Simulation summary

| Formula | Space group | System | Method | Remark | Result |
|---|---|---|---|---|---|
| WRu | Imma | - | LDA+SOC | - | N(E) within ~0.4 eV of E_F 0.861 states/eV per atom |
| HfZr6TiN8 | P2/m | -3% [010] uniaxial strain | r2SCAN | - | N(E) within ~0.4 eV of E_F 0.314 states/eV per atom; E_strained − E_unstrained 13.29 meV/atom; uniaxial stress σ (positive in tension) -12.14 GPa |
| NbMoS4 | P-3m1 | (0001)-plane biaxial strain: -0.8% | PBE+D3(BJ) | doubtful: the average over energy may be far from the value at the Fermi level itself, and can even change the other way | N(E) within ~0.4 eV of E_F 0.349 states/eV per atom |
| HfZr2Ni3 | Amm2 | under uniaxial strain of +3.6% in the [100] direction, other dimensions fixed | PBE | - | N(E) within ~0.4 eV of E_F 0.822 states/eV per atom; E_strained − E_unstrained 12.38 meV/atom; uniaxial stress σ (positive in tension) 6.522 GPa |
| PtNi2GeSi2 | Pmm2 | at 4 GPa | PBE | - | N(E) within ~0.4 eV of E_F 0.268 states/eV per atom |
| CrO2 | Pnma | no spin | r2SCAN | - | N(E) within ~0.4 eV of E_F 0.813 states/eV per atom |
| Ir2Co3Si10 | R-3m | - | PBEsol | - | N(E) within ~0.4 eV of E_F 0.330 states/eV per atom |
| Chevrel-phase Mo6SnS8 | - | - | GFN1-xTB (tight binding) | - | N(E) within ~0.4 eV of E_F 0.601 states/eV per atom |
| AuCu3Sn4 | Pmma | (001)-plane biaxial strain: +2% | PBEsol | - | N(E) within ~0.4 eV of E_F 0.347 states/eV per atom; E_strained − E_unstrained 6.257 meV/atom; avg. in-plane stress (+ = tension) 2.635 GPa |
| NiMn | P4/mmm | -0.75% [001] uniaxial strain | PBE | doubtful | N(E) within ~0.4 eV of E_F 0.924 states/eV per atom |
| VW2MoS8 | P-6m2 | at the lattice parameters of NbW2MoS8 | PBE+D3(BJ) | - | N(E) within ~0.4 eV of E_F 0.151 states/eV per atom; electron spin polarization in an energy window around E_F -25.45 %; largest on-site spin moment 0.761 μ_B |
| Ag2Pd7Sn3 | P3m1 | at the lattice parameters of Ag2Cu7Sn3 | PBEsol | - | N(E) within ~0.4 eV of E_F 0.367 states/eV per atom |
| Nb2CN | P-3m1 | P-3m1 chemical order, 25% hetero-pairs | PBE | - | N(E) within ~0.4 eV of E_F 0.400 states/eV per atom |
| La4Pd3O10 | I4/mmm | - | PBEsol | doubtful | N(E) within ~0.4 eV of E_F 0.156 states/eV per atom |
| CuNiSe2 | P3m1 | +2% biaxial strain in the (0001) plane, other dimensions held | LDA | - | N(E) within ~0.4 eV of E_F 0.614 states/eV per atom |
| MgCuW2O8 | P2 | - | TPSS | - | N(E) within ~0.4 eV of E_F 0.190 states/eV per atom; electron spin polarization in an energy window around E_F -90.82 %; largest on-site spin moment 0.648 μ_B |
| TiC | Immm | on the lattice of TiB | PBEsol | - | N(E) within ~0.4 eV of E_F 0.168 states/eV per atom |
| Ni4GeSi | Pmc21 | - | r2SCAN | - | N(E) within ~0.4 eV of E_F 0.413 states/eV per atom |
| PbGe5C2 | P3m1 | at 1 GPa | r2SCAN | - | N(E) within ~0.4 eV of E_F 0.169 states/eV per atom |
| CoNi4Si10 | R-3m | (0001)-plane biaxial strain: -1.2% | BLYP | - | N(E) within ~0.4 eV of E_F 0.212 states/eV per atom |
| TaWO4 | P-42_1m | - | PBE | - | N(E) within ~0.4 eV of E_F 0.372 states/eV per atom |
| CsW3O9 | P6/mmm | at 10 GPa | PBEsol | - | N(E) within ~0.4 eV of E_F 0.114 states/eV per atom |
| Ag7Cu5Sn3Sb | Pmm2 | shear strain of +2.25% between the [001] and [010] directions | LDA | - | N(E) within ~0.4 eV of E_F 0.265 states/eV per atom |
| Au2Ag3In5Ga2 | Cm | - | optB88-vdW | - | N(E) within ~0.4 eV of E_F 0.322 states/eV per atom |
| ordered CoGe0.25Si0.75 | P2_1 | at 2.5 GPa | PBE | - | N(E) within ~0.4 eV of E_F 0.387 states/eV per atom |
| Be12Pt | I4/mmm | +1.5% uniaxial strain along [001] | AM05 | - | N(E) within ~0.4 eV of E_F 0.151 states/eV per atom; E_strained − E_unstrained 1.827 meV/atom; uniaxial stress σ (positive in tension) 4.641 GPa |
| ZrTa2Mo3C6 | P2/m | (001)-plane biaxial strain: +0.8% | PBE | - | N(E) within ~0.4 eV of E_F 0.416 states/eV per atom |
| Mn2FeTe3 | R32 | (0001)-plane biaxial strain: -0.75% | PBEsol | - | N(E) within ~0.4 eV of E_F 1.025 states/eV per atom; electron spin polarization in an energy window around E_F -41.56 %; largest on-site spin moment 3.578 μ_B |
| HfVN2 | P4/mmm | antiferromagnetic order between adjacent (100) planes | PBEsol | - | N(E) within ~0.4 eV of E_F 0.564 states/eV per atom; largest on-site spin moment 1.344 μ_B; energy relative to the ferromagnetically initialized configuration -32.76 meV per V atom |
| ordered Sn1.5Ge0.5C | P3m1 | - | PBE | - | N(E) within ~0.4 eV of E_F 0.189 states/eV per atom |
| TaWMo2Se8 | P3m1 | - | rev-vdW-DF2 | - | N(E) within ~0.4 eV of E_F 0.204 states/eV per atom |
| Ba2Au3Sb3O8 | R32 | at 7.5 GPa | revTPSS | - | N(E) within ~0.4 eV of E_F 0.345 states/eV per atom |